First-principles data

We ran r²SCAN+rVV10 on a freestanding (211)-oriented antipolar Pbca Hf0.5Zr0.5O2 thin film with a thickness of 5 cation layers (indexed with a = 10.0 Å, b = 5.2 Å, c = 5.1 Å, alternating Hf/Zr planes, -1.5% in-plane biaxial strain, unpassivated) (remark: not checked against measurements; the k-mesh can miss a band edge) and found that its ionization energy of the surface with the higher vacuum level is 7.18 eV, its ionisation energy on the lower-vacuum-level side is 7.12 eV, its electron affinity of the surface with the higher vacuum level is 3.10 eV, its lower-vacuum-level-side electron affinity is 3.03 eV and its theoretical bandgap energy (counting any surface states) is 4.09 eV.
When a (100)-cut slab of B1-MgO (Fm-3m) with 7 cationic layers and vacuum on both sides (3×3 cell, bare, 1 Ba_Mg per 79 Å² cell, dopants in the outermost cation layer) is calculated with r²SCAN+rVV10 (remark: not checked against measurements; the k-mesh can miss a band edge), the ionization potential (IP) at the face nearest the dopants is 4.10 eV, the ionization potential on the side away from the dopants is 5.48 eV, the EA (surface nearest the dopants) is 0.69 eV, the electron affinity Eea of the film face away from the dopants is 2.07 eV and the theoretical bandgap energy (counting any surface states) is 3.40 eV.
We ran r²SCAN+rVV10 on a free-standing (100) film of 6 cation layers cut from polar orthorhombic (Pca21) Hf0.5Zr0.5O2 (polar axis c, Hf and Zr in alternate planes, 1×2 cell, bare, doped with 1 Ce for Hf per 51 Å² cell, dopants in the outermost cation layer at the face with the lower vacuum level before doping) (remark: not checked against measurements; the doped film is only metastable; includes a lasting rearrangement of the host; the k-mesh can miss a band edge) and found that its IE at the face with the higher vacuum level in the undoped film is 7.59 eV, its vacuum level minus VBM at the face whose vacuum level was lower before doping is 7.04 eV, its EA on the side with the higher vacuum level before dopant incorporation is 5.83 eV, its electron affinity at the face with the lower vacuum level before doping is 5.28 eV and its theoretical bandgap energy (counting any surface states) is 1.76 eV.
When a free-standing (0001) film of 6 cation layers cut from hexagonal (P-3m1) La2O3 (indexed on a 3.9 × 3.9 × 6.1 Å cell, 2×2 cell, bare, doped with 1 Sc for La per 53 Å² cell, dopants in the outermost cation layer) is calculated with one-shot HSE06 on r²SCAN+rVV10 orbitals and geometries (remark: not checked against measurements; includes a lasting rearrangement of the host; the k-mesh can miss a band edge), the ionization potential (IP) at the face nearest the dopants is 4.83 eV, the ionization potential on the side away from the dopants is 6.45 eV, the EA (surface nearest the dopants) is 1.38 eV, the electron affinity Eea of the film face away from the dopants is 3.00 eV and the theoretical bandgap energy (counting any surface states) is 3.45 eV.
When a free-standing HfO2 slab (parent phase: monoclinic P21/c, orientation: (111), cation layers: 6) (Y-doped at the slab center, 2 Y on Hf sites and 1 oxygen vacancy per 49 Å², unpassivated) is calculated with r²SCAN+rVV10 (remark: not checked against measurements; the k-mesh can miss a band edge), the ionization energy of the surface with the higher vacuum level is 7.17 eV, the ionisation energy on the lower-vacuum-level side is 6.93 eV, the electron affinity of the surface with the higher vacuum level is 3.17 eV, the lower-vacuum-level-side electron affinity is 2.93 eV and the theoretical bandgap energy (counting any surface states) is 4.01 eV.
When a free-standing (101) film of 6 cation layers cut from tetragonal (P42/nmc) ZrO2 (indexed on a 3.6 × 3.6 × 5.2 Å cell, bare, doped with 1 Ba for Zr and 1 O vacancy per 45 Å² cell, dopants in the outermost cation layer) is calculated with one-shot HSE06 on r²SCAN+rVV10 orbitals and geometries (remark: not checked against measurements; the k-mesh can miss a band edge), the ionization potential (IP) at the face nearest the dopants is 6.45 eV, the ionization potential on the side away from the dopants is 7.69 eV, the EA (surface nearest the dopants) is 1.16 eV, the electron affinity Eea of the film face away from the dopants is 2.40 eV and the theoretical bandgap energy (counting any surface states) is 5.29 eV.
We ran one-shot HSE06 on r²SCAN+rVV10 orbitals and geometries on a free-standing (110) film of 4 cation layers cut from rutile (P42/mnm) GeO2 (2×1 cell, with 4 HF taken up on each face per 36 Å² cell) (remark: this method missed its lab check; some molecules are loosely bound and turn easily; sensitive to the arrangement of H; the k-mesh can miss a band edge) and found that its IP (bulk VBM, average of both sides) is 9.39 eV.
We ran HSE06 on r²SCAN+rVV10 geometries on a T-phase (P42/nmc) HfO2 (110) film with 6 layers of metal ions and vacuum on both sides (Miller indices referred to a 3.6 × 3.6 × 5.2 Å cell, 1 NH3 adsorbed per 26 Å² surface cell on each side) (remark: this method missed its lab check; it may have no barrier to the lower form; sensitive to the arrangement of H; only metastable; the k-mesh can miss a band edge) and found that its IP (bulk VBM, average of both sides) is 7.46 eV.
When a freestanding GaN thin film with (0001) orientation and 7 cation layers derived from the wurtzite structure (P63mc) (2×2 supercell, 3 × (OH⁻ on the +P face, H⁺ on the −P face), 1 Sc_Ga per 35 Å² cell in the outermost −P cation layer) is calculated with one-shot HSE06 on r²SCAN+rVV10 orbitals and geometries (remark: not checked against measurements; sensitive to the arrangement of H; the k-mesh can miss a band edge), the ionization potential E_vac − E_VBM at the positively polarized surface is 5.69 eV, the ionization potential (IP) of the negative polar face is 4.79 eV, the electron affinity χ of the positively poled surface is 2.60 eV, the EA (negative polar face) is 1.70 eV and the theoretical bandgap energy (counting any surface states) is 3.09 eV.
We ran one-shot HSE06 on r²SCAN+rVV10 orbitals and geometries on a freestanding (001)-oriented antipolar Pbca ZrO2 thin film with a thickness of 6 cation layers (Miller indices based on a 10.1 × 5.3 × 5.1 Å unit cell, unpassivated, 1 Sr_Zr + 1 V_O per 53 Å² cell, Sr in the first subsurface cation layer) (remark: not checked against measurements; includes a lasting rearrangement of the host; the k-mesh can miss a band edge) and found that its ionization potential (IP) at the face nearest the dopants is 9.07 eV, its ionization potential on the side away from the dopants is 7.12 eV, its EA (surface nearest the dopants) is 4.63 eV, its electron affinity Eea of the film face away from the dopants is 2.68 eV and its theoretical bandgap energy (counting any surface states) is 4.44 eV.
We ran one-shot HSE06 on r²SCAN+rVV10 orbitals and geometries on a vacuum-separated ZrO2 (010) slab containing 2 cation planes and constructed from the non-centrosymmetric orthorhombic structure (space group Pca2_1) (polar axis along c, 2 O per surface replaced by 2 F each, per 27 Å² cell) (remark: this method missed its lab check; it may have no barrier to the lower form; only metastable; the k-mesh can miss a band edge) and found that its IP (bulk VBM, average of both sides) is 10.64 eV.
When a free-standing Hf0.5Zr0.5O2 slab (parent phase: monoclinic P21/c, orientation: (-111), cation layers: 6) (Hf/Zr planar ordering, bare, 2 In_Hf and 1 V_O per 44 Å² cell, dopants in the central layers) is calculated with one-shot HSE06 on r²SCAN+rVV10 orbitals and geometries (remark: not checked against measurements; the k-mesh can miss a band edge), the ionization energy of the surface with the higher vacuum level is 7.62 eV, the ionisation energy on the lower-vacuum-level side is 7.50 eV, the electron affinity of the surface with the higher vacuum level is 3.22 eV, the lower-vacuum-level-side electron affinity is 3.11 eV and the theoretical bandgap energy (counting any surface states) is 4.39 eV.